formula & symmetry & method & remark & energy of mixing from BeS and HgS in the F-43m structure [meV/atom] \\
\hline
cubic Be$_3$HgS$_4$ & P$\bar{4}$3m, No. 215 & LDA & doubtful: it includes the strain energy of another functional's geometry & 96.93 \\